{"compound": "Co3PdN", "space_group": "Pm-3m", "method": "r²SCAN", "second-order elastic constant C44 [GPa]": 56.6}
{"compound": "Sc2MoCr", "space_group": "P4mm", "method": "r²SCAN", "second-order elastic constant C12 [GPa]": 9.7}
{"compound": "orthorhombic TiFeAl", "space_group": "Cmcm", "method": "r²SCAN", "second-order elastic constant C22 [GPa]": 140}
{"compound": "Fe2GaAl", "space_group": "P4/mmm", "method": "r²SCAN", "second-order elastic constant C11 [GPa]": 348, "second-order elastic constant C12 [GPa]": 15.7, "second-order elastic constant C13 [GPa]": 79.7, "second-order elastic constant C33 [GPa]": 237, "second-order elastic constant C44 [GPa]": 87.0, "second-order elastic constant C66 [GPa]": 34.8}
{"compound": "triclinic Nb9Te8", "space_group": "P1", "method": "r²SCAN", "second-order elastic constant C14 [GPa]": 7.1, "second-order elastic constant C15 [GPa]": -3.7, "second-order elastic constant C16 [GPa]": 9.3}
{"compound": "MgTi3Ni4", "space_group": "R-3m", "method": "r²SCAN", "second-order elastic constant C14 [GPa]": -2.9}
{"compound": "monoclinic BaPtCuBi2", "space_group": "P21/m", "method": "r2SCAN+rVV10", "second-order elastic constant C66 [GPa]": 20.1, "second-order elastic constant C15 [GPa]": 0.9}
{"compound": "La2RhIr3As4", "space_group": "P-4m2", "method": "r²SCAN", "second-order elastic constant C66 [GPa]": 28.5}
{"compound": "monoclinic Zr2Mn3Al", "space_group": "C2/m", "method": "r²SCAN", "second-order elastic constant C11 [GPa]": 186, "second-order elastic constant C12 [GPa]": 20.6, "second-order elastic constant C13 [GPa]": 38.8, "second-order elastic constant C22 [GPa]": 211, "second-order elastic constant C23 [GPa]": 37.9, "second-order elastic constant C33 [GPa]": 214}